Calculated properties

LDA on r2SCAN+rVV10 geometries gives an isolated slab with 6 metal-atom layers built from bulk P21/c HfO2 in the (001) orientation (with 1 × (O replaced by NH) on each face per 26 Å² cell) (remark: not checked against measurements) a γ_surf (mean of both faces, relative to the crystal and free NH3 and H2O at 0 K) of 2.58 J m-2, an energy measured from bulk monoclinic (P21/c) and reservoirs of free NH3 and H2O at 0 K of 706.5 meV per cation and a reaction energy ΔE per replacement of O with NH on the pristine film, consuming NH3 and releasing H2O (negative if favourable) of 0.967 eV. one-shot HSE06 on r2SCAN+rVV10 orbitals and geometries predicts that a freestanding (110)-oriented tetragonal ZrO2 (P42/nmc) thin film with a thickness of 6 cation layers (indexed on a 3.6 × 3.6 × 5.2 Å cell, bare) (remark: not checked against measurements; it may have no barrier to the lower form; only metastable) has a γ_surf (mean of both faces) of 1.78 J m-2 and an energy measured from that of the bulk P21/c monoclinic structure of 587.8 meV per cation.